Formula & System & Theory & Net spin on the atom (in its Voronoi cell) [electrons] \\
\hline
Si & Ru interstitial, charge +1, spin 1/2, about D2d symmetry, nucleus: Si with 4 Si at 2.35 to 2.36 Å, 4.53 Å from the atom with the most spin, mean of 4 alike & DD-PBE0 on HSE06 geometries & 0.018 \\